DFT results

Compound & Symmetry & Case & Functional & Remark & Result \\
\hline
WC & P-6m2 & WC-type structure, in tension along [2-1-13], other stresses relaxed & r²SCAN & past the first instability in r2SCAN & strain energy (at 15% tensile strain) 359.1 meV/atom; strain energy (at 17.5% tensile strain) 451.2 meV/atom; strain energy (at 20% tensile strain) 541.7 meV/atom \\
cubic SiC & F-43m & tensile axis ∥ [210], all other σij = 0 & r²SCAN & - & strain energy (at 1% tensile strain) 1.4 meV/atom; strain energy (at 2.5% tensile strain) 8.4 meV/atom; strain energy (at 5% tensile strain) 33.1 meV/atom; strain energy (at 7.5% tensile strain) 72.6 meV/atom; strain energy (at 10% tensile strain) 125.4 meV/atom; strain energy (at 12.5% tensile strain) 189.4 meV/atom \\